DFT results

| formula | symmetry | case | method | result |
|---|---|---|---|---|
| D019 Fe₃Sn | P6₃/mmc, hexagonal | - | r2SCAN | crystal density 8.41 g/cm^3; formation energy with respect to competing phases 67 meV/atom; DOS at the Fermi level 0.55 per eV per atom |
| TiMn2GaC2 | P63/mmc | (0001) surface | the study of adsorption in BEEF-vdW (on RPBE's structures) | standard deviation of the hydrogen adsorption energy over the BEEF-vdW ensemble 0.09 eV; standard deviation of the nitrogen adsorption energy over the BEEF-vdW ensemble 0.30 eV; BEEF-vdW error estimate for the adsorption energy of hydrogen relative to that of nitrogen 0.22 eV |